cuprite-type silver oxide by r²SCAN -> formation energy from the elements -0.15 eV per atom [expt.: formation enthalpy -30.6 kJ/mol (298 K)]
C8H9NO4S (P-1, no. 2) by r2SCAN+rVV10 -> G 5.1 GPa, modulus of elasticity 13.4 GPa, Poisson's ratio 0.31, calculated density 1.60 g/cm^3, bulk modulus −V(∂P/∂V) 11.4 GPa, universal anisotropy index (5G_V/GR + KV/KR − 6) 6.8
Al2 Ba1 O7 Sb2 (R32, no. 155) by GW (G0W0 from r2SCAN) -> calculated Eg^dir 5.94 eV, Z_VBM 0.80, Z(CBM) 0.83, calculated Eg^SOC 5.68 eV, calculated spin-orbit-corrected direct band-gap energy 5.93 eV
Ge1 Pt2 Zr1 (Cmcm, no. 63) by r²SCAN -> average Bader charge of Pt -1.02 e, average Bader charge of Zr 1.85 e, average Bader charge of Ge 0.19 e
C11H11FO2 (P21, no. 4) by r2SCAN+rVV10 -> effective electron mass in the a direction 5.4 m₀, electron m* (∥ b) 5.6 m₀
As1 Cr6 Ga1 (R-3, no. 148) by r²SCAN -> largest sphere-integrated spin magnetisation 2.98 μ_B
As1 K3 Se4 (Pnma, no. 62) by HSE -> calculated energy band gap 2.23 eV
C12H19NO3 (P1, no. 1) by r2SCAN+rVV10 -> NN H–O separation 0.99 Å, NN H–N separation 1.05 Å, NN C–H separation 1.08 Å, NN C–O separation 1.25 Å, first-neighbor distance r(C–C) 1.39 Å